Calculations on a surface Zr atom (bonded to 6 O, and to O of the adsorbate; 1.4 Å below the adsorbate-free surface's top heavy atom) beside reacted SiMe3(OMe) (split into C3H9Si (on O) and CH3O (on Zr)) on pristine (-111) facet of m-ZrO2 (0.75 nm⁻² coverage) with PBEsol ΔSCF on r2SCAN+rVV10 geometries (remark: its lab check passed, but had no case like this; other products may be lower; less sure for a transition metal in a compound) yield a Zr 3d5/2 BE shift from the substrate signal of 0.01 eV.